First-principles data

| compound | space group | case | method | remark | result |
|---|---|---|---|---|---|
| IrAl | Pm-3m | Ir on Al's site paired with one Al vacancy | PBEsol | not checked against measurements; pairs of vacancies form at almost no cost in this crystal | binding energy of the complex (positive if bound) for Al vacancy and Ir on Al's site -0.14 eV |
| manganese–yttrium neutral-atom pair in isolation | - | lowest-lying state found, central collision (b = 0), energy in the centre-of-mass frame | scalar-relativistic Hartree-Fock | not checked against measurements | distance of closest approach at 3 eV 2.104 Å; distance of closest approach at 10 eV 1.666 Å; distance of closest approach at 30 eV 1.325 Å; distance of closest approach at 100 eV 1.026 Å; distance of closest approach at 300 eV 0.806 Å; distance of closest approach at 1000 eV 0.584 Å |
| Al2O3 on cation-terminated In0.5Ga0.5As(001) | - | Al atom (bonded to 3 O at 1.79 to 1.86 Å and 1 Al at 2.69 Å; 1.6 Å from the defect's centre; 5.4 Å into the amorphous Al2O3 from the interface) at an O vacancy (charge 0; 5.8 Å into the amorphous Al2O3 from the interface) in a stack | HSE06 | one small model of the interface; the alloy is an ordered stand-in | ground-state IAO charge of Al 0.92 e |
| Al3Ta | I4/mmm | randomly placed Ta vacancies, D022 structure, 6.2 per 100 lattice sites, or 25% of the Ta sites | PBEsol | - | typical Ta–Ta nearest-neighbor distance 3.79 Å; typical separation of Ta from its nearest Al neighbour 2.70 Å; typical Al–Al nearest-neighbor distance 2.68 Å |